First-principles data

We ran HSE03 on Rh2MgSi [P4/mmm] and found that its D(E) averaged from about 0.4 eV below to about 0.4 eV above EF is 0.292 states/eV per atom.